Calculated properties

When a surface Cu atom (bonded to 9 Cu, and to Cl of the adsorbate; level with the adsorbate-free surface's top heavy atom; one of 3 alike) beside the adsorbed product of the step TaCl5 → TaCl4* + Cl* on bare Cu(111) (coverage 1.14 per nm²) is calculated with r2SCAN+rVV10 (remark: the product may have lower forms), the minimum bond distance r_min(Cu–Cu) is 2.46 Å, the d_max(Cu–Cu) is 2.61 Å and the surface–adsorbate Cu–Cl bond length is 2.33 Å.